Calculated properties

We ran rev-vdW-DF2 on Ag substituting for one Rh atom 4.5 Å beneath the stepped Rh(211) surface and found that its signed vertical distance of Ag above the clean slab's top atoms is -4.53 Å, its Ag offset from the lattice site is 0.01 Å, its shortest d(Ag–Rh) is 2.72 Å, its Bader effective charge of Ag is 0.03 e and its largest host-lattice atomic displacement u_max is 0.06 Å.
We ran rev-vdW-DF2 on the Cu(100) slab with a single Ag-for-Cu substitution at 5.4 Å depth and found that its signed vertical distance of Ag above the clean slab's top atoms is -5.31 Å, its Ag offset from the lattice site is 0.05 Å, its shortest d(Ag–Cu) is 2.59 Å, its Bader effective charge of Ag is -0.19 e and its largest host-lattice atomic displacement u_max is 0.11 Å.
We ran rev-vdW-DF2 on Ag in place of one Ru atom 4.2 Å below the Ru/Si-terminated CsCl-type RuSi(110) surface (remark: run without spin, though it may be magnetic) and found that its signed vertical distance of Ag above the clean slab's top atoms is -4.23 Å, its Ag offset from the lattice site is 0.02 Å, its shortest d(Ag–Si) is 2.63 Å, its shortest d(Ag–Ru) is 2.84 Å, its Bader effective charge of Ag is -0.25 e and its largest host-lattice atomic displacement u_max is 0.16 Å.
When Ag in place of one Pd atom 1.9 Å below the Pd(100) surface is calculated with rev-vdW-DF2, the signed vertical distance of Ag above the clean slab's top atoms is -1.90 Å, the Ag offset from the lattice site is 0.03 Å, the shortest d(Ag–Pd) is 2.77 Å, the Bader effective charge of Ag is 0.14 e and the largest host-lattice atomic displacement u_max is 0.05 Å.
When the Mo3Si(110) slab with one Ag atom substituted at the Mo site 1.5 Å below its Si-terminated surface (structural relaxation displaces silver from the site) is calculated with rev-vdW-DF2, the signed vertical distance of Ag above the clean slab's top atoms is 0.24 Å, the Ag offset from the lattice site is 1.77 Å, the shortest d(Ag–Si) is 2.39 Å, the shortest d(Ag–Mo) is 2.88 Å, the Bader effective charge of Ag is -0.44 e and the largest host-lattice atomic displacement u_max is 0.21 Å.
We ran rev-vdW-DF2 on Ag in place of one Nb atom 1.2 Å below the Si-terminated NbSi2(10-12) surface and found that its signed vertical distance of Ag above the clean slab's top atoms is -1.04 Å, its Ag offset from the lattice site is 0.15 Å, its shortest d(Ag–Si) is 2.66 Å, its shortest d(Ag–Nb) is 3.18 Å, its Bader effective charge of Ag is -0.23 e and its largest host-lattice atomic displacement u_max is 0.49 Å.
We ran rev-vdW-DF2 on the Al3Ti(110) slab with one Ag atom substituted at the Ti site 4.0 Å below its Al-terminated surface and found that its signed vertical distance of Ag above the clean slab's top atoms is -3.77 Å, its Ag offset from the lattice site is 0.25 Å, its shortest d(Ag–Al) is 2.71 Å, its Bader effective charge of Ag is -1.05 e and its largest host-lattice atomic displacement u_max is 0.23 Å.
We ran rev-vdW-DF2 on substitutional Ag at a top-layer Ni site of the Ni-terminated δ-Ni2Si(100) surface (unit cell with b < a < c) and found that its signed vertical distance of Ag above the clean slab's top atoms is 0.45 Å, its Ag offset from the lattice site is 0.45 Å, its shortest d(Ag–Si) is 2.52 Å, its shortest d(Ag–Ni) is 2.69 Å, its Bader effective charge of Ag is -0.07 e and its largest host-lattice atomic displacement u_max is 0.17 Å.